{"formula": "bare Mo(110)", "case": "reaction Ru(dmbd)(CO)3 → Ru(dmbd)(CO)2* + CO* (Ru(dmbd)(CO)3 = tricarbonyl(2,3-dimethylbutadiene)ruthenium), 1.12 nm² cell, gas at 10 Pa", "xc": "transition-state theory on r2SCAN+rVV10", "remark": "this method missed its lab check on sticking probabilities; a lower path may exist; the product can fall back, so it assumes a further step that takes 1 s", "log10 of the net rate per site in s⁻¹ at 150 °C, ignoring competing reactions": 1.9, "log10 of the net rate per site in s⁻¹ at 250 °C, ignoring competing reactions": 1.6, "log10 of the net rate per site in s⁻¹ at 350 °C, ignoring competing reactions": 1.4, "log10 of the net rate per site in s⁻¹ at 450 °C, ignoring competing reactions": 1.3}
{"formula": "amorphous Si3N4 with 4.3 NH2 and 4.3 NH per nm²", "case": "reaction [C4H10N]H* + HfCp(NMe2)3 → [C4H10N]Hf(C5H5)(NMe2)2* + HNMe2 (HfCp(NMe2)3 = (cyclopentadienyl)tris(dimethylamido)hafnium) at a full inhibitor layer of butylamine (bound by BuNH2 → C4H11N*; 1.7 per nm²), 1.16 nm² cell, gas at 10 Pa", "xc": "transition-state theory on ωB97M-V//r2SCAN+rVV10", "remark": "not checked against measurements; a product has no bond to the surface, and might desorb; an unconfirmed saddle; its edge-sharing tetrahedra may be unusually reactive; one patch of a glass that a learned potential made; other bonds change too; the slab has a lower form; with estimated vibrations", "log10 of the net rate per site in s⁻¹ at 150 °C, ignoring competing reactions": -1.7, "log10 of the net rate per site in s⁻¹ at 250 °C, ignoring competing reactions": -2.0, "log10 of the net rate per site in s⁻¹ at 350 °C, ignoring competing reactions": -2.2}
{"formula": "amorphous Al2O3 with 7.2 OH per nm²", "case": "reaction [C8H17S]* + MoCl5 → Cl* + [C8H17S]MoCl4 at a full inhibitor layer of 1-octanethiol (bound by OctSH + OH* → C8H17S* + H2O; 4.5 per nm²), less one molecule per cell,, 1.11 nm² cell, gas at 10 Pa", "xc": "transition-state theory on HSE06-D3(BJ)//r2SCAN+rVV10", "remark": "not checked against measurements; from a constrained structure, not a true saddle; in the adsorbed product the ligand only bridges to the surface; one patch of a glass that a learned potential made; the slab has a lower form; the true top may be higher; with estimated vibrations", "log10 of the net rate per site in s⁻¹ at 250 °C, ignoring competing reactions": 4.1, "log10 of the net rate per site in s⁻¹ at 400 °C, ignoring competing reactions": 3.8, "log10 of the net rate per site in s⁻¹ at 550 °C, ignoring competing reactions": 3.0}
{"formula": "methylated amorphous SiO2 as a model for SiOCH, with 2.8 Si–CH3 nm⁻² and 1.4 OH nm⁻²", "case": "reaction O-H* + SiHCl3 → O-SiCl3* + H2, 1.45 nm² supercell, gas pressure 10 Pa", "xc": "transition-state theory on ωB97M-V//r2SCAN+rVV10", "remark": "r2SCAN+rVV10 missed its lab check on sticking probabilities; one patch of a glass that a learned potential made; the slab may have a lower form; with estimated vibrations", "log10 of the net rate per site in s⁻¹ at 150 °C, ignoring competing reactions": -14.5, "log10 of the net rate per site in s⁻¹ at 250 °C, ignoring competing reactions": -11.9, "log10 of the net rate per site in s⁻¹ at 350 °C, ignoring competing reactions": -10.0, "log10 of the net rate per site in s⁻¹ at 450 °C, ignoring competing reactions": -8.7}